Simulation summary

## Ti3SnN (Cmcm), neutral V_{Sn} center, 30-atom cell
r²SCAN results
density of states within about 0.4 eV of the Fermi level: 0.667 states/eV per atom

## La2Ni (C2/m), neutral O interstitial, 30-atom cell
SG4 results
density of states within about 0.4 eV of the Fermi level: 1.121 states/eV per atom

## TiIrGe (P-62c)
optB88-vdW results
density of states within about 0.4 eV of the Fermi level: 0.454 states/eV per atom

## BaRh2In9 (P6/mmm)
r2SCAN+SOC results
density of states within about 0.4 eV of the Fermi level: 0.257 states/eV per atom

## Pt6Ag5 (C2/m)
GGA-PBEsol results
density of states within about 0.4 eV of the Fermi level: 0.654 states/eV per atom

## CoPtNiAl3 (P4/mmm)
optPBE-vdW results
density of states within about 0.4 eV of the Fermi level: 0.444 states/eV per atom

## ScRhIn5 (P4/mmm), neutral H_{i} center, 28-atom cell
r2SCAN+D3(BJ) results
density of states within about 0.4 eV of the Fermi level: 0.309 states/eV per atom

## BaPd2Al3 (P6/mmm), Ag substituting for Pd, 1 in 12
r²SCAN results
density of states within about 0.4 eV of the Fermi level: 0.571 states/eV per atom

## Ca5Mg (P-6m2), neutral V_{Ca} center (site 2 of 3), 24-atom cell
r²SCAN results
density of states within about 0.4 eV of the Fermi level: 1.087 states/eV per atom

## HfZr3Se4Te4 (Cm), Sb_{Te} center (site 4 of 4), 6.25% Sb
optB88-vdW results
density of states within about 0.4 eV of the Fermi level: 0.263 states/eV per atom

## Ba3CaPd (R-3m)
vdW-DF results
density of states within about 0.4 eV of the Fermi level: 0.791 states/eV per atom

## V3GaN (Cmcm), neutral Ga vacancy, 30-atom cell
HISS results
density of states within about 0.4 eV of the Fermi level: 0.442 states/eV per atom

## eta2-AlCu, Ga_{Cu} center (site 2 of 3), 20% Ga
LDA results
density of states within about 0.4 eV of the Fermi level: 0.291 states/eV per atom

## Li4Ag3 (I4/mmm)
WC results
density of states within about 0.4 eV of the Fermi level: 0.314 states/eV per atom

## LaAg2Al2 (I4/mmm), In_{Ag} center, 25% In
WC results
density of states within about 0.4 eV of the Fermi level: 0.477 states/eV per atom

## TaW3S3Se5 (P1), V substituting for W (next to 1 S and 5 Se), 1 in 6
HSE06+D3(BJ) results
density of states within about 0.4 eV of the Fermi level: 0.319 states/eV per atom

## Co2PdNi (P-6m2)
GGA-PBEsol results
density of states within about 0.4 eV of the Fermi level: 1.098 states/eV per atom
spin polarisation near the Fermi level: -62.00 %
largest spin moment on one atom: 1.792 μB

## Ti2InN MAX phase
r²SCAN results
density of states within about 0.4 eV of the Fermi level: 0.506 states/eV per atom

## LiCa4Sc3 (Cmmm)
r2SCAN-L results
density of states within about 0.4 eV of the Fermi level: 1.691 states/eV per atom

## Ta15GeCo8 (Imm2)
GGA-PBEsol results
remark: doubtful: the average over energy may be far from the value at the Fermi level itself, and can even change the other way
density of states within about 0.4 eV of the Fermi level: 0.912 states/eV per atom

## SrAuSi (P-6m2), Sn substituting for Si, 1 in 8
TM results
density of states within about 0.4 eV of the Fermi level: 0.546 states/eV per atom

## Nb5Cr4Al (P4/mmm)
r²SCAN results
density of states within about 0.4 eV of the Fermi level: 0.857 states/eV per atom

## ordered Hf0.2Ti0.8Te2 (P-3m1), neutral Ti_{Te} center (site 4 of 5), 45-atom cell
rVV10 results
density of states within about 0.4 eV of the Fermi level: 0.703 states/eV per atom

## Co3Ni5Cu2 (P3m1), Al_{Ni} center (site 5 of 5), 20% Al
PBEsol+SOC results
density of states within about 0.4 eV of the Fermi level: 1.080 states/eV per atom
largest spin moment on one atom: 1.741 μB
largest orbital moment on one atom, in size: 0.080 μB

## Fe2MnSnN (P4/mmm), Cu_{Fe} center, 1 in 12
HISS results
remark: doubtful: the cell isn't fully relaxed
density of states within about 0.4 eV of the Fermi level: 0.207 states/eV per atom
spin polarisation near the Fermi level: 50.70 %
net spin moment of the cell: 54.9 μB
largest spin moment on one atom: 3.876 μB

## YPtSi (Pnma), Hf_{Y} center, 1 in 8
HISS+SOC results
density of states within about 0.4 eV of the Fermi level: 0.279 states/eV per atom

## Hf2ZrNbN4 (P-6m2)
WC results
density of states within about 0.4 eV of the Fermi level: 0.346 states/eV per atom

## Pt3TaTeSe7, neutral Te_{Pt} center (next to 4 Se and 2 Te) in a sheet, 36-atom cell
GGA-PBEsol results
density of states within about 0.4 eV of the Fermi level: 0.397 states/eV per atom

## ordered Zr0.5Ti0.5Se2 (P2/m), Bi_{Se} center (next to 2 Ti and 1 Zr), 1 in 16
LDA results
density of states within about 0.4 eV of the Fermi level: 0.397 states/eV per atom

## Pb7Ga2 (P-31m)
OFR2 results
density of states within about 0.4 eV of the Fermi level: 0.475 states/eV per atom

## Ba2Pt6SnGe (C2/m), neutral V_{Ba} center, 30-atom cell
HSE results
density of states within about 0.4 eV of the Fermi level: 0.246 states/eV per atom

## RuCu4Al10 (I4/mmm)
HISS results
density of states within about 0.4 eV of the Fermi level: 0.288 states/eV per atom